First-principles data

r²SCAN predicts that the thallium strontium neptunium fluoride Tl2SrNpF8 [Pmmm] has a minimum Np–F interatomic distance of 2.22 Å, a minimum Sr–F interatomic distance of 2.48 Å and a minimum Tl–F interatomic distance of 2.67 Å.
r²SCAN+rVV10 gives C16H28CuN2O10S4 [P-1] a minimum H–O interatomic distance of 0.97 Å, a minimum N–H interatomic distance of 1.04 Å, a minimum H–C interatomic distance of 1.09 Å, a minimum C–O interatomic distance of 1.22 Å, a minimum C–S interatomic distance of 1.71 Å and a minimum Cu–S interatomic distance of 2.27 Å.
r²SCAN gives the cesium cobalt ruthenium phosphide CsCoRuP2 [I-4m2] a minimum Co–P interatomic distance of 2.26 Å, a minimum Ru–P interatomic distance of 2.26 Å and a minimum Cs–P interatomic distance of 3.65 Å.
r²SCAN+U predicts that Co2O3F [Cmce] has a minimum Co–O interatomic distance of 1.75 Å and a minimum Co–F interatomic distance of 2.04 Å.
r²SCAN predicts that ZrSiP2 [Pm] has a minimum Si–P interatomic distance of 2.22 Å and a minimum Zr–P interatomic distance of 2.71 Å.
r²SCAN predicts that the barium nickel germanide BaNi2Ge2 [C2/m] has a minimum Ni–Ge interatomic distance of 2.31 Å and a minimum Ba–Ni interatomic distance of 3.34 Å.
r²SCAN+rVV10 predicts that K3TlTe2 [Ibam] has a minimum K–Te interatomic distance of 3.42 Å and a minimum Tl–Te interatomic distance of 3.43 Å.
r²SCAN predicts that Cs2AgAuH6 [I4/mmm] has a minimum Au–H interatomic distance of 1.64 Å, a minimum Ag–H interatomic distance of 1.69 Å and a minimum Cs–H interatomic distance of 3.22 Å.
r²SCAN gives the Pd-Zn-In compound Pd5Zn2In [I4/mmm] a minimum Pd–Zn interatomic distance of 2.59 Å, a minimum Pd–In interatomic distance of 2.83 Å and a distance between nearest palladium atoms of 2.83 Å.
r²SCAN gives the Mg-Au-In compound Mg6Au5In [Immm] a minimum Mg–Au interatomic distance of 2.79 Å and a minimum Mg–In interatomic distance of 2.95 Å.
r²SCAN+rVV10 predicts that PbGe2Br6 [C2/m] has a minimum Ge–Br interatomic distance of 2.75 Å and a minimum Pb–Br interatomic distance of 3.00 Å.
r²SCAN gives Li3SrP2 [C2/m] a distance between nearest phosphorus atoms of 2.25 Å, a minimum Li–P interatomic distance of 2.45 Å and a minimum Sr–P interatomic distance of 3.17 Å.
r²SCAN gives the Y-Ni-In compound Y12Ni6In [Im-3] a distance between nearest nickel atoms of 2.34 Å, a minimum Y–Ni interatomic distance of 2.67 Å and a minimum Y–In interatomic distance of 3.48 Å.
r²SCAN gives Rb3Pr2SmO6 [C2/m] a minimum Sm–O interatomic distance of 2.39 Å, a minimum Pr–O interatomic distance of 2.44 Å and a minimum Rb–O interatomic distance of 2.94 Å.
r²SCAN predicts that Ti2Nb3Ge3 [Cmcm] has a distance between nearest titanium atoms of 2.59 Å and a minimum Nb–Ge interatomic distance of 2.62 Å.
r²SCAN gives the Sc-Zr-Zn compound Sc4ZrZn [P4/mmm] a minimum Sc–Zn interatomic distance of 2.86 Å and a minimum Sc–Zr interatomic distance of 3.19 Å.
r²SCAN+rVV10 gives RbMnPaSe3 [Cmcm] a minimum Mn–Se interatomic distance of 2.50 Å, a minimum Pa–Se interatomic distance of 2.86 Å and a minimum Rb–Se interatomic distance of 3.42 Å.
r²SCAN gives CaGeF6 [R-3] a minimum Ge–F interatomic distance of 1.80 Å and a minimum Ca–F interatomic distance of 2.26 Å.
r²SCAN+rVV10 predicts that the cesium iron scandium telluride CsFeScTe3 [P21/m] has a minimum Fe–Te interatomic distance of 2.63 Å, a minimum Sc–Te interatomic distance of 2.87 Å and a minimum Cs–Te interatomic distance of 3.75 Å.
r²SCAN predicts that the Nb-W compound NbW3 [P4/mmm] has a minimum Nb–W interatomic distance of 2.77 Å and a distance between nearest tungsten atoms of 2.77 Å.
r²SCAN predicts that SrMg8Ga4 [I4/mmm] has a minimum Mg–Ga interatomic distance of 2.86 Å, a distance between nearest magnesium atoms of 2.93 Å and a minimum Sr–Mg interatomic distance of 3.45 Å.
r²SCAN predicts that Ti4NiIr [P4/mmm] has a minimum Ti–Ni interatomic distance of 2.62 Å and a minimum Ti–Ir interatomic distance of 2.68 Å.
r²SCAN+rVV10 gives C14H12F2N4O4 [Cc] a minimum H–N interatomic distance of 1.02 Å, a minimum C–H interatomic distance of 1.08 Å, a minimum C–O interatomic distance of 1.22 Å, a minimum C–N interatomic distance of 1.33 Å, a minimum C–F interatomic distance of 1.34 Å and a distance between nearest carbon atoms of 1.38 Å.
r²SCAN+rVV10 predicts that the rubidium manganese sulfide Rb3MnS3 [P21/c] has a minimum Mn–S interatomic distance of 2.25 Å and a minimum Rb–S interatomic distance of 3.27 Å.